[GGA-PBEsol] LaNdAl2O2Se4 (space group Cm, monoclinic): average distance between La and its 3 nearest neighbours = 2.426 Å, average distance between Nd and its 3 nearest neighbours = 2.407 Å